Formula & Symmetry & Case & Functional & Longest distance from Ti to its first shell of neighbours [Å] & Strain normal to the (010) plane [%] \\
\hline
orthorhombic Ti$_{4}$TaNb$_{2}$Al$_{9}$ & Pmmm & +2% (010) biaxial strain & DFT (LDA) & 2.858 & -1.066 \\